Computed values

hexagonal AgMgSc [P-62m] by r2SCAN => formation energy -0.18 eV/atom
orthorhombic Ni2CuBiO4 [Cmce], nonmagnetic calculation by r2SCAN+rVV10 => formation energy -0.99 eV/atom
monoclinic Cu2SrBaS3 [C2/m] by r2SCAN => formation energy -1.46 eV/atom
triclinic Nb2OTe2 [P-1] by r2SCAN+rVV10 => formation energy -1.16 eV/atom
tetragonal Al3RuCr [P4mm] by r2SCAN => formation energy -0.54 eV/atom
orthorhombic RuTiTeO7 [P212121] by r2SCAN+rVV10 => formation energy -1.78 eV/atom
orthorhombic BeO [Fdd2] by r2SCAN => formation energy -2.73 eV/atom; vs experiment: BeO (bromellite, P63mc): formation enthalpy -145.7 kcal/mol
monoclinic NbTa2LaN6 [C2/m] by r2SCAN => formation energy -1.32 eV/atom
orthorhombic PaCsSe3 [Pnma] by HSEsol => formation energy -1.55 eV/atom
orthorhombic LaSi2N3 [Pnma], nonmagnetic calculation by r2SCAN => formation energy -1.36 eV/atom
As2TeS2 [P4/mbm] by r2SCAN+rVV10 => formation energy -0.02 eV/atom
monoclinic Cu3Ni3Te [C2/m] by r2SCAN => formation energy -0.03 eV/atom
triclinic Zn3Sb2P4 [P-1], nonmagnetic calculation by r2SCAN+rVV10 => formation energy -0.17 eV/atom
AgAsSe3 [P21/c] by r2SCAN+rVV10 => formation energy -0.08 eV/atom
ScIn3S6 [I41/amd], no spin by r2SCAN+rVV10 => formation energy -1.11 eV/atom
orthorhombic AlGe2MoN5 [Imm2] by r2SCAN => formation energy -0.60 eV/atom
orthorhombic Mn3B [Cmcm] by r2SCAN => formation energy -0.22 eV/atom
SrNbWO6 [P4/mmm] by r2SCAN => formation energy -2.85 eV/atom
trigonal HfGaN [P3m1] by r2SCAN => formation energy -1.22 eV/atom
MnCoIrSi [C2] by r2SCAN => formation energy -0.34 eV/atom
orthorhombic TiCuBaTe3 [Cmcm] by r2SCAN => formation energy -1.06 eV/atom
monoclinic BiAl2Rh2 [C2/m] by r2SCAN+rVV10 => formation energy -0.87 eV/atom
orthorhombic KF [Cmcm], nonmagnetic calculation by r2SCAN => formation energy -2.89 eV/atom; vs experiment: KF (Fm-3m): formation enthalpy -567.3 kJ/mol (298 K)
cubic Pd12TiY3 [Im-3m] by r2SCAN => formation energy -0.82 eV/atom